Computed values

Crystal & Symmetry & Case & measured & Method & Result \\
\hline
α-cristobalite SiO2 & P41212 & - & a = 4.973, c = 6.926 Å (α-cristobalite), density 2.26 g/cm³ (cristobalite, X-ray density, phase in fly ash sintered at 1200 C, X-ray diffraction) & DFT (LDA) & lattice parameter a 4.955 angstrom; c-axis lattice parameter 6.882 angstrom; density 2.362 g cm⁻³; mean nearest-neighbor separation 1.613 angstrom; shortest interatomic contact 1.613 angstrom \\
ZrWC2 & P-6m2 & (11-20) surface, 6.2 Å film & - & DFT-PBEsol & mean nearest-neighbor separation 2.088 angstrom; slab thickness between the outermost nuclei 4.837 angstrom; shortest interatomic contact 2.009 angstrom \\
LuGaB4 & Cmmm & - & - & DFT-PBEsol & volume per atom 10 Å³ per atom \\
K5SrCaP3 & I-4m2, tetragonal & - & - & DFT-PBEsol & directionally averaged hole effective mass (harmonic mean) 0.655 mₑ \\
PtMo3Te2Se6 & Pm & - & - & rVV10 & E_form -0.3 eV per atom \\
TiRuO4 & - & film with its surfaces parallel to the (010) planes, approximately 13 Å in thickness, {110}-oriented in the parent tetragonal frame, selenium in place of the outermost oxygen & - & DFT-r2SCAN & density of states within about 0.2 eV of the Fermi energy 0.383 states/eV per atom; spin polarisation near the Fermi level -89.67 %; largest atomic spin magnetic moment 1.090 μ_B \\
α-PbO2-type SnO2(010) & Pbcn, orthorhombic & 11.7 Å thick & SnO2 (P42/mnm): electron affinity 4.9 eV & DFT-HSE06 & CBM depth below vacuum 6.1 eV \\
NbWAlC & P-6m2, hexagonal & B_C defect, sublattice concentration 1/8 & - & PET-OMat-S (machine-learned potential) & energy of substitution -0.2 eV \\
TiAlAs(010) & Fdd2, orthorhombic & 6.7 Å thick & - & DFT-PBE & specific surface energy 1.5 J m-2 \\
CoPd(001) & C2/m, monoclinic & 4.4 Å thick & - & MACE-MPA-0 (machine-learned potential) & specific surface energy 1.7 J m-2 \\
GaAlB4N6 & P3m1, trigonal & - & - & MACE-MPA-0 (machine-learned potential) & compression modulus 263 GPa \\
Ga2TeSe & P63mc, hexagonal & freestanding sheet, 3 ML & - & r2SCAN+D3(BJ) & cleaving energy 0.3 J m-2 \\
MnGaGe & P4/nmm & (100) surface, 7.9 Å film & - & DFT-PBE & specific surface energy 1.1 J m-2 \\
SnSiO4 & Cmmm, orthorhombic & neutral v_O defect (4-fold site), 24-atom supercell & - & HSE06+D3(BJ) & calculated largest spacing between adjacent energy levels near the Fermi level 3.495 eV; calculated HOMO-LUMO gap 3.495 eV \\
In2Ga5AlN8 & Pm & neutral Ga interstitial, 32-atom cell, from the pure elements & - & DFT-PBE & defect formation energy 6.3 eV \\
C15 ZrMo2 & Fd-3m & Hf substituting for Zr, 12.5% Hf & - & DFT (LDA) & density of states within about 0.4 eV of the Fermi energy 0.612 states/eV per atom \\